rev-vdW-DF2//r2SCAN+rVV10 gives the reaction B2H6(g) → BH3* + BH3(g) (dissociative adsorption) at the two atoms of one dimer (bare Ge and bare Ge) on otherwise Cl-terminated Ge(001)-(2×1) (2.56 nm² surface cell) (remark: not checked against measurements) a precursor-state adsorption energy before reaction (negative = bound) of -0.50 eV and an E$_{rxn}$ (separated products vs. separated reactants) of 0.91 eV.
CCSD(T)//ωB97X-D3(BJ) predicts that the gas-phase DEA channel NiCl(NH$_2$) + e⁻ → NiCl + NH$_2$⁻ (remark: not checked against measurements) has a thermochemical threshold at 0 K of 2.57 eV.